Relaxed structures from a DFT study of Al(acac)I2 adsorbed on Al-terminated NiAl(100)

They can include metastable forms and reference structures, such as a clean host or a free molecule. Learned potentials proposed many of the starting structures, and made any amorphous part.

A slab (Al73C5H7I2Ni54O2), relaxed in rev-vdW-DF2 with the first 72 atoms held:
143
Lattice="12.2214 0 0 0 12.2214 0 0 0 27.5" pbc="T T F"
Al 2.037 0 6
Al 6.111 0 6
Al 10.184 0 6
Al 0 2.037 6
Al 4.074 2.037 6
Al 8.148 2.037 6
Al 2.037 4.074 6
Al 6.111 4.074 6
Al 10.184 4.074 6
Al 0 6.111 6
Al 4.074 6.111 6
Al 8.148 6.111 6
Al 2.037 8.148 6
Al 6.111 8.148 6
Al 10.184 8.148 6
Al 0 10.184 6
Al 4.074 10.184 6
Al 8.148 10.184 6
Ni 0 0 7.44
Ni 4.074 0 7.44
Ni 8.148 0 7.44
Ni 2.037 2.037 7.44
Ni 6.111 2.037 7.44
Ni 10.184 2.037 7.44
Ni 0 4.074 7.44
Ni 4.074 4.074 7.44
Ni 8.148 4.074 7.44
Ni 2.037 6.111 7.44
Ni 6.111 6.111 7.44
Ni 10.184 6.111 7.44
Ni 0 8.148 7.44
Ni 4.074 8.148 7.44
Ni 8.148 8.148 7.44
Ni 2.037 10.184 7.44
Ni 6.111 10.184 7.44
Ni 10.184 10.184 7.44
Al 2.037 0 8.881
Al 6.111 0 8.881
Al 10.184 0 8.881
Al 0 2.037 8.881
Al 4.074 2.037 8.881
Al 8.148 2.037 8.881
Al 2.037 4.074 8.881
Al 6.111 4.074 8.881
Al 10.184 4.074 8.881
Al 0 6.111 8.881
Al 4.074 6.111 8.881
Al 8.148 6.111 8.881
Al 2.037 8.148 8.881
Al 6.111 8.148 8.881
Al 10.184 8.148 8.881
Al 0 10.184 8.881
Al 4.074 10.184 8.881
Al 8.148 10.184 8.881
Ni 0 0 10.321
Ni 4.074 0 10.321
Ni 8.148 0 10.321
Ni 2.037 2.037 10.321
Ni 6.111 2.037 10.321
Ni 10.184 2.037 10.321
Ni 0 4.074 10.321
Ni 4.074 4.074 10.321
Ni 8.148 4.074 10.321
Ni 2.037 6.111 10.321
Ni 6.111 6.111 10.321
Ni 10.184 6.111 10.321
Ni 0 8.148 10.321
Ni 4.074 8.148 10.321
Ni 8.148 8.148 10.321
Ni 2.037 10.184 10.321
Ni 6.111 10.184 10.321
Ni 10.184 10.184 10.321
Al 4.066 10.173 11.749
Al 10.167 0.015 11.78
Al 4.072 2.036 11.758
Al 8.143 2.022 11.777
Al 12.2 2.054 11.778
Al 2.038 4.083 11.779
Al 6.104 4.064 11.774
Al 10.196 4.077 11.781
Al 0.008 6.116 11.767
Al 4.097 6.098 11.78
Al 8.164 6.116 11.776
Al 6.127 8.121 11.782
Al 2.051 8.153 11.752
Al 10.18 8.16 11.78
Al 8.149 10.179 11.795
Al 12.214 10.207 11.771
Al 2.015 12.218 11.764
Al 6.114 12.208 11.774
Ni 2.033 2.044 13.177
Ni 8.156 4.062 13.223
Ni 2.075 6.13 13.217
Ni 4.073 8.146 13.21
Ni 0.04 8.18 13.155
Ni 6.077 10.144 13.19
Ni 2.048 10.184 13.245
Ni 4.033 12.179 13.197
Ni 12.189 0.02 13.264
Ni 6.079 1.997 13.25
Ni 0.002 4.138 13.303
Ni 4.068 4.063 13.308
Ni 6.16 6.069 13.299
Ni 10.231 6.12 13.297
Ni 8.167 8.126 13.322
Ni 10.172 10.231 13.291
Ni 10.136 2.07 13.364
Ni 8.132 12.214 13.358
Al 2.008 0.012 14.624
Al 10.187 0.023 14.632
Al 4.027 1.972 14.577
Al 8.05 2.043 14.628
Al 0.043 2.073 14.575
Al 6.103 4.039 14.618
Al 2.042 4.085 14.646
Al 4.09 6.133 14.633
Al 8.194 6.08 14.629
Al 0.067 6.201 14.622
Al 6.09 8.129 14.643
Al 2.048 8.154 14.624
Al 10.261 8.192 14.596
Al 0.025 10.179 14.623
Al 4.073 10.163 14.626
Al 6.039 12.156 14.612
Al 10.198 4.104 14.655
Al 8.089 10.156 14.651
O 7.772 2.461 16.483
O 9.758 4.245 16.517
C 6.798 3.583 16.629
C 8.731 5.303 16.696
C 7.421 4.834 16.965
H 5.177 2.24 17.125
H 10.208 6.829 17.099
I 10.491 0.502 17.433
H 6.745 5.582 17.392
Al 9.235 2.788 17.496
C 5.662 3.141 17.532
C 9.279 6.432 17.537
H 4.901 3.934 17.605
H 8.549 7.253 17.602
H 6.031 2.907 18.545
H 9.505 6.074 18.556
I 8.948 3.304 19.934

A slab (Al73C5H7I2Ni54O2), relaxed in rev-vdW-DF2 with the first 72 atoms held:
143
Lattice="12.2214 0 0 0 12.2214 0 0 0 27.5" pbc="T T F"
Al 2.037 0 6
Al 6.111 0 6
Al 10.184 0 6
Al 0 2.037 6
Al 4.074 2.037 6
Al 8.148 2.037 6
Al 2.037 4.074 6
Al 6.111 4.074 6
Al 10.184 4.074 6
Al 0 6.111 6
Al 4.074 6.111 6
Al 8.148 6.111 6
Al 2.037 8.148 6
Al 6.111 8.148 6
Al 10.184 8.148 6
Al 0 10.184 6
Al 4.074 10.184 6
Al 8.148 10.184 6
Ni 0 0 7.44
Ni 4.074 0 7.44
Ni 8.148 0 7.44
Ni 2.037 2.037 7.44
Ni 6.111 2.037 7.44
Ni 10.184 2.037 7.44
Ni 0 4.074 7.44
Ni 4.074 4.074 7.44
Ni 8.148 4.074 7.44
Ni 2.037 6.111 7.44
Ni 6.111 6.111 7.44
Ni 10.184 6.111 7.44
Ni 0 8.148 7.44
Ni 4.074 8.148 7.44
Ni 8.148 8.148 7.44
Ni 2.037 10.184 7.44
Ni 6.111 10.184 7.44
Ni 10.184 10.184 7.44
Al 2.037 0 8.881
Al 6.111 0 8.881
Al 10.184 0 8.881
Al 0 2.037 8.881
Al 4.074 2.037 8.881
Al 8.148 2.037 8.881
Al 2.037 4.074 8.881
Al 6.111 4.074 8.881
Al 10.184 4.074 8.881
Al 0 6.111 8.881
Al 4.074 6.111 8.881
Al 8.148 6.111 8.881
Al 2.037 8.148 8.881
Al 6.111 8.148 8.881
Al 10.184 8.148 8.881
Al 0 10.184 8.881
Al 4.074 10.184 8.881
Al 8.148 10.184 8.881
Ni 0 0 10.321
Ni 4.074 0 10.321
Ni 8.148 0 10.321
Ni 2.037 2.037 10.321
Ni 6.111 2.037 10.321
Ni 10.184 2.037 10.321
Ni 0 4.074 10.321
Ni 4.074 4.074 10.321
Ni 8.148 4.074 10.321
Ni 2.037 6.111 10.321
Ni 6.111 6.111 10.321
Ni 10.184 6.111 10.321
Ni 0 8.148 10.321
Ni 4.074 8.148 10.321
Ni 8.148 8.148 10.321
Ni 2.037 10.184 10.321
Ni 6.111 10.184 10.321
Ni 10.184 10.184 10.321
Al 8.137 10.204 11.745
Al 6.118 12.216 11.749
Al 10.181 0.028 11.77
Al 0.01 2.038 11.757
Al 4.079 2.046 11.77
Al 8.177 2.049 11.772
Al 2.059 4.098 11.814
Al 6.123 4.079 11.776
Al 10.192 4.076 11.775
Al 0.031 6.121 11.802
Al 4.03 6.114 11.835
Al 8.122 6.105 11.758
Al 2.04 8.096 11.825
Al 6.069 8.145 11.773
Al 10.191 8.153 11.763
Al 4.066 10.149 11.775
Al 12.213 10.18 11.758
Al 2.038 12.198 11.756
Ni 8.116 8.182 13.126
Ni 8.146 0.007 13.239
Ni 6.169 2.018 13.159
Ni 0.024 4.077 13.218
Ni 10.101 6.1 13.225
Ni 2.019 10.155 13.231
Ni 6.105 10.206 13.219
Ni 10.15 10.237 13.204
Ni 4.087 12.188 13.172
Ni 12.214 12.215 13.198
Ni 2.064 1.915 13.286
Ni 10.202 2.086 13.304
Ni 4.123 4.095 13.328
Ni 8.206 4.081 13.304
Ni 6.095 6.107 13.259
Ni 0.002 8.194 13.302
Ni 4.033 8.117 13.398
Ni 2.039 6.079 13.846
Al 6.115 0.01 14.619
Al 10.174 0.022 14.639
Al 0.005 1.998 14.567
Al 4.176 1.968 14.577
Al 8.153 2.019 14.649
Al 2.09 3.842 14.606
Al 6.182 4.009 14.61
Al 8.109 6.186 14.609
Al 12.007 6.162 14.569
Al 6.153 8.194 14.611
Al 10.098 8.202 14.57
Al 4.096 10.218 14.628
Al 8.132 10.189 14.609
Al 12.151 10.243 14.607
Al 2.055 12.137 14.63
Al 10.222 4.092 14.715
Al 1.995 8.275 14.726
Al 4.217 6.093 14.755
O 12.051 5.709 16.38
Al 1.702 5.843 16.388
O 1.84 3.974 16.501
C 11.098 4.579 16.615
C 0.914 3.092 17.073
C 11.802 3.373 17.083
H 2.303 1.45 17.171
H 9.552 5.957 17.258
I 4.385 5.824 17.468
I 1.53 8.407 17.468
H 11.165 2.634 17.578
C 10.082 5.07 17.639
C 1.561 1.965 17.805
H 9.333 4.288 17.842
H 0.818 1.235 18.15
H 10.573 5.346 18.589
H 2.108 2.361 18.678

A slab (Al73C5H7I2Ni54O2), relaxed in rev-vdW-DF2 with the first 72 atoms held:
143
Lattice="12.2214 0 0 0 12.2214 0 0 0 27.5" pbc="T T F"
Al 2.037 0 6
Al 6.111 0 6
Al 10.184 0 6
Al 0 2.037 6
Al 4.074 2.037 6
Al 8.148 2.037 6
Al 2.037 4.074 6
Al 6.111 4.074 6
Al 10.184 4.074 6
Al 0 6.111 6
Al 4.074 6.111 6
Al 8.148 6.111 6
Al 2.037 8.148 6
Al 6.111 8.148 6
Al 10.184 8.148 6
Al 0 10.184 6
Al 4.074 10.184 6
Al 8.148 10.184 6
Ni 0 0 7.44
Ni 4.074 0 7.44
Ni 8.148 0 7.44
Ni 2.037 2.037 7.44
Ni 6.111 2.037 7.44
Ni 10.184 2.037 7.44
Ni 0 4.074 7.44
Ni 4.074 4.074 7.44
Ni 8.148 4.074 7.44
Ni 2.037 6.111 7.44
Ni 6.111 6.111 7.44
Ni 10.184 6.111 7.44
Ni 0 8.148 7.44
Ni 4.074 8.148 7.44
Ni 8.148 8.148 7.44
Ni 2.037 10.184 7.44
Ni 6.111 10.184 7.44
Ni 10.184 10.184 7.44
Al 2.037 0 8.881
Al 6.111 0 8.881
Al 10.184 0 8.881
Al 0 2.037 8.881
Al 4.074 2.037 8.881
Al 8.148 2.037 8.881
Al 2.037 4.074 8.881
Al 6.111 4.074 8.881
Al 10.184 4.074 8.881
Al 0 6.111 8.881
Al 4.074 6.111 8.881
Al 8.148 6.111 8.881
Al 2.037 8.148 8.881
Al 6.111 8.148 8.881
Al 10.184 8.148 8.881
Al 0 10.184 8.881
Al 4.074 10.184 8.881
Al 8.148 10.184 8.881
Ni 0 0 10.321
Ni 4.074 0 10.321
Ni 8.148 0 10.321
Ni 2.037 2.037 10.321
Ni 6.111 2.037 10.321
Ni 10.184 2.037 10.321
Ni 0 4.074 10.321
Ni 4.074 4.074 10.321
Ni 8.148 4.074 10.321
Ni 2.037 6.111 10.321
Ni 6.111 6.111 10.321
Ni 10.184 6.111 10.321
Ni 0 8.148 10.321
Ni 4.074 8.148 10.321
Ni 8.148 8.148 10.321
Ni 2.037 10.184 10.321
Ni 6.111 10.184 10.321
Ni 10.184 10.184 10.321
Al 2.048 0.008 11.749
Al 10.185 0.002 11.759
Al 4.069 2.023 11.752
Al 8.138 2.036 11.778
Al 0.003 2.059 11.764
Al 2.015 4.081 11.771
Al 6.105 4.066 11.767
Al 10.167 4.095 11.778
Al 4.061 6.115 11.78
Al 8.144 6.099 11.781
Al 12.206 6.128 11.78
Al 2.042 8.147 11.795
Al 6.105 8.131 11.776
Al 10.2 8.153 11.777
Al 0.013 10.181 11.775
Al 4.1 10.168 11.782
Al 8.157 10.191 11.774
Al 6.123 12.198 11.78
Ni 0.043 0.041 13.197
Ni 4.076 0 13.21
Ni 2.038 2.026 13.245
Ni 6.091 1.998 13.217
Ni 10.177 2.041 13.177
Ni 4.041 4.034 13.155
Ni 8.159 8.139 13.224
Ni 2.077 10.218 13.19
Ni 8.159 0.006 13.309
Ni 8.084 4.071 13.303
Ni 12.202 4.107 13.264
Ni 1.99 6.123 13.29
Ni 6.101 6.063 13.297
Ni 4.096 8.128 13.322
Ni 6.152 10.135 13.299
Ni 10.224 10.216 13.251
Ni 10.152 6.16 13.364
Ni 0.007 8.163 13.359
Al 2.059 0.001 14.626
Al 10.249 0.047 14.577
Al 4.067 2.026 14.624
Al 8.137 2.032 14.646
Al 12.209 2.066 14.624
Al 2.042 4.05 14.623
Al 6.021 4.006 14.622
Al 10.149 4.031 14.575
Al 4.029 6.034 14.596
Al 12.199 6.108 14.632
Al 6.142 8.1 14.629
Al 10.178 8.245 14.628
Al 4.092 10.206 14.643
Al 8.182 10.192 14.618
Al 0.065 10.256 14.612
Al 6.088 12.205 14.633
Al 8.117 6.096 14.654
Al 2.065 8.206 14.651
O 7.977 6.536 16.516
O 9.76 8.523 16.484
C 8.637 9.496 16.63
C 6.918 7.562 16.696
C 7.387 8.872 16.966
H 5.397 6.081 17.097
H 9.978 11.119 17.127
I 11.722 5.806 17.433
H 6.638 9.547 17.394
C 5.79 7.011 17.536
Al 9.434 7.059 17.496
C 9.077 10.633 17.534
H 4.966 7.739 17.6
H 8.284 11.392 17.608
H 9.312 10.263 18.546
H 6.146 6.787 18.555
I 8.916 7.343 19.934

A slab (Al73C5H7I2Ni54O2), relaxed in rev-vdW-DF2 with the first 72 atoms held:
143
Lattice="12.2214 0 0 0 12.2214 0 0 0 27.5" pbc="T T F"
Al 2.037 0 6
Al 6.111 0 6
Al 10.184 0 6
Al 0 2.037 6
Al 4.074 2.037 6
Al 8.148 2.037 6
Al 2.037 4.074 6
Al 6.111 4.074 6
Al 10.184 4.074 6
Al 0 6.111 6
Al 4.074 6.111 6
Al 8.148 6.111 6
Al 2.037 8.148 6
Al 6.111 8.148 6
Al 10.184 8.148 6
Al 0 10.184 6
Al 4.074 10.184 6
Al 8.148 10.184 6
Ni 0 0 7.44
Ni 4.074 0 7.44
Ni 8.148 0 7.44
Ni 2.037 2.037 7.44
Ni 6.111 2.037 7.44
Ni 10.184 2.037 7.44
Ni 0 4.074 7.44
Ni 4.074 4.074 7.44
Ni 8.148 4.074 7.44
Ni 2.037 6.111 7.44
Ni 6.111 6.111 7.44
Ni 10.184 6.111 7.44
Ni 0 8.148 7.44
Ni 4.074 8.148 7.44
Ni 8.148 8.148 7.44
Ni 2.037 10.184 7.44
Ni 6.111 10.184 7.44
Ni 10.184 10.184 7.44
Al 2.037 0 8.881
Al 6.111 0 8.881
Al 10.184 0 8.881
Al 0 2.037 8.881
Al 4.074 2.037 8.881
Al 8.148 2.037 8.881
Al 2.037 4.074 8.881
Al 6.111 4.074 8.881
Al 10.184 4.074 8.881
Al 0 6.111 8.881
Al 4.074 6.111 8.881
Al 8.148 6.111 8.881
Al 2.037 8.148 8.881
Al 6.111 8.148 8.881
Al 10.184 8.148 8.881
Al 0 10.184 8.881
Al 4.074 10.184 8.881
Al 8.148 10.184 8.881
Ni 0 0 10.321
Ni 4.074 0 10.321
Ni 8.148 0 10.321
Ni 2.037 2.037 10.321
Ni 6.111 2.037 10.321
Ni 10.184 2.037 10.321
Ni 0 4.074 10.321
Ni 4.074 4.074 10.321
Ni 8.148 4.074 10.321
Ni 2.037 6.111 10.321
Ni 6.111 6.111 10.321
Ni 10.184 6.111 10.321
Ni 0 8.148 10.321
Ni 4.074 8.148 10.321
Ni 8.148 8.148 10.321
Ni 2.037 10.184 10.321
Ni 6.111 10.184 10.321
Ni 10.184 10.184 10.321
Al 6.109 0.005 11.722
Al 8.173 2.065 11.748
Al 4.058 10.172 11.745
Al 10.2 0.005 11.758
Al 0.016 2.035 11.775
Al 4.066 2.041 11.778
Al 2.055 4.044 11.773
Al 6.11 4.112 11.781
Al 10.182 4.087 11.768
Al 4.083 6.087 11.792
Al 8.13 6.135 11.809
Al 12.211 6.111 11.753
Al 2.025 8.13 11.758
Al 6.122 8.122 11.776
Al 10.169 8.168 11.783
Al 8.155 10.181 11.788
Al 12.206 10.168 11.778
Al 2.031 12.21 11.767
Ni 8.165 0.039 13.169
Ni 6.145 2.075 13.16
Ni 0.028 4.061 13.223
Ni 2.001 6.063 13.154
Ni 10.196 6.161 13.179
Ni 4.071 8.144 13.223
Ni 6.104 10.171 13.197
Ni 0.01 12.202 13.175
Ni 4.056 12.213 13.208
Ni 2.062 2.018 13.327
Ni 10.212 2.08 13.28
Ni 4.087 4.02 13.338
Ni 8.137 4.077 13.308
Ni 12.216 8.133 13.271
Ni 2.005 10.102 13.268
Ni 10.144 10.186 13.302
Ni 6.086 6.112 13.38
Ni 8.139 8.241 13.401
Al 6.104 0.027 14.453
Al 10.226 0.015 14.575
Al 0.01 2.009 14.634
Al 8.19 2.009 14.599
Al 2.03 4.08 14.643
Al 10.219 4.146 14.577
Al 3.991 6.097 14.637
Al 8.189 6.128 14.631
Al 12.22 6.088 14.621
Al 2.039 8.057 14.608
Al 6.068 8.176 14.622
Al 4.053 10.189 14.556
Al 12.205 10.193 14.637
Al 2.01 12.16 14.593
Al 4.111 1.965 14.681
Al 6.11 4.038 14.676
Al 10.201 8.143 14.66
Al 8.124 10.32 14.771
O 5.953 0.382 16.26
O 8.104 2.155 16.398
C 5.053 1.562 16.516
C 5.842 2.788 16.878
C 7.218 2.956 16.978
Al 7.103 11.349 16.983
I 4.991 9.303 17.144
H 8.618 4.556 17.308
H 3.503 0.296 17.352
H 5.253 3.511 17.452
C 4.105 1.173 17.642
C 7.812 4.026 17.843
H 3.408 1.999 17.852
H 7.065 4.746 18.201
H 4.652 0.933 18.571
H 8.275 3.53 18.713
I 7.726 11.867 19.376
